At the DFT-HSE06 level, chalcopyrite MgGeAs2 shows a theoretical widest DOS gap near the Fermi level EF of 1.503 eV and a theoretical E_LUMO − E_HOMO of 1.503 eV.